{"formula": "hexagonal IrLu", "sg": "P63/mmc", "case": "-2.4% uniaxial strain along [0001]", "xc": "LDA", "N(E) within ~0.2 eV of EF [states/eV per atom]": 0.977, "average Fermi velocity [10⁵ m/s]": 3.914}